First-principles data

At the RPBE level, an unsaturated bond on a Si atom bonded to three O atoms, close to the interface of SiO2 on Si(001) (3.1 Å into the amorphous SiO2 from interface 1, total charge 0, reaction: Si• + HF → Si-F + H) (remark: one path at one site in one model; the products have a lower arrangement; not checked against measurements) shows a relative energy of the final state (zero: separated neutral dangling bond and HF gas molecule) of -0.68 eV.